Formula; Symmetry; Case; Theory; Remark; Result
otherwise H-covered diamond(110); -; "reaction SiH3* → SiH2* + H* (decomposition of an adsorbed fragment; the group's H moves to a surface C atom that is bonded to its site) at two bonded surface atoms (C-SiH3 and bare C), 1.07 nm² cell"; transition-state theory on HSE06-D3(BJ)//r²SCAN+rVV10; "r2SCAN+rVV10 missed its lab check on barriers; the reference surface relaxed to a lower form"; "base-10 logarithm of the rate constant in s⁻¹ for crossing the activation barrier at 700 °C 8.1; base-10 logarithm of the rate constant in s⁻¹ for crossing the activation barrier at 900 °C 9.0; base-10 logarithm of the rate constant in s⁻¹ for crossing the activation barrier at 1100 °C 9.6"
amorphous In-Ga oxide (In:Ga = 1:1); -; "In atom (bonded to 5 O; 3.79 Å from the defect) at an O vacancy holding one H (charge +1; as H on metal; the missing O was bonded to 1 In and 2 Ga; nearest metals Ga at 1.9 Å, Ga at 1.9 Å, In at 2.4 Å, In at 3.4 Å and Ga at 3.5 Å)"; HSE06 on r²SCAN geometries; "such values missed their lab check, which had only other elements; a learned potential made the glass"; indium-115 quadrupolar coupling C_Q 108 MHz
(10-10)-oriented AlN functionalized with a single NH2 at every surface Al site and a single H at every surface N site; -; "reaction N-H* + N-Al(NH2)2* → (N)2Al(NH2)* + NH3 (condensation; following N-H* + AlMe3 → N-AlMe2* + CH4 and then N-AlMe2* + NH3 → N-AlMe(NH2)* + CH4 and then N-AlMe(NH2)* + NH3 → N-Al(NH2)2* + CH4; the grafted Al is bonded to one N and one NH2 of the surface), 0.93 nm² cell"; transition-state theory on rev-vdW-DF2//r²SCAN+rVV10; "not checked against measurements; may be largely strain; the products lie above the transition state"; "base-10 logarithm of the rate constant in s⁻¹ for crossing the activation barrier at 100 °C 7.0; base-10 logarithm of the rate constant in s⁻¹ for crossing the activation barrier at 200 °C 8.3; base-10 logarithm of the rate constant in s⁻¹ for crossing the activation barrier at 300 °C 9.1; base-10 logarithm of the rate constant in s⁻¹ for crossing the activation barrier at 400 °C 9.7"
Ta2Si; I4/mcm; isolated 0.78 nm thick (101) slab, 12 atomic layers, both faces Ta-terminated and cut 0.34 Å above the next Si layer, 300 K, current along [1-1-1]; PBEsol + non-self-consistent spin-orbit coupling on rescaled r²SCAN geometries; not checked against measurements; "ballistic Landauer conductance per unit width at μ − E_F = -0.2 eV 3.06 G₀/nm; ballistic Landauer conductance per unit width at μ − E_F = -0.1 eV 3.01 G₀/nm; ballistic Landauer conductance per unit width at μ − E_F = +0.1 eV 3.41 G₀/nm; ballistic Landauer conductance per unit width at μ − E_F = +0.2 eV 3.57 G₀/nm"
polar orthorhombic (Pca21) HfO2 with Sc on 6.25% of the cation sites and V on 6.25% of the cation sites; -; stress-free, one quasi-random Hf28Sc2V2O64 cell; LDA; not checked against measurements; one third of the trace of the optical dielectric tensor 5.56
bixbyite In2O3; Ia-3; vanadium at the In position, charge +1, spin 1/2, on the In site with 6 O at a mean 2.19 Å, about C2 symmetry, nucleus: In with 6 O at 2.15 to 2.35 Å, 3.37 Å from the atom with the most spin, mean of 2 alike; r²SCAN on HSE06 geometries; -; "indium-115 quadrupole coupling constant eQV_zz/h 202 MHz; Voronoi atomic spin population ρ 0.002 electrons"
a parallel bilayer of CdI2-type ZnBr2 on ZrS2 sliding from AbC AbC to AbC BcA stacking; -; sites lettered from the bottom, anions in capitals, strained to a common lattice; r²SCAN+rVV10; not checked against measurements; "sliding energy barrier from AbC AbC stacking 16.26 meV per unit cell; area-normalised sliding barrier from the AbC AbC stacking 1.376 meV Å⁻²; sliding activation energy out of AbC BcA stacking 7.12 meV per unit cell"
amorphous In-Ga oxide (In:Ga = 1:5); -; "O atom (bonded to 3 Ga; 3.48 Å from the defect) (the lower in coupling of 2 such) at an O vacancy (charge +2; the missing O was bonded to 3 Ga; nearest metals Ga at 2.2 Å, Ga at 2.6 Å, Ga at 2.9 Å, Ga at 3.1 Å and Ga at 3.1 Å)"; LAK on r²SCAN geometries; "such values missed their lab check; a learned potential made the glass"; C_Q(¹⁷O) 5.29 MHz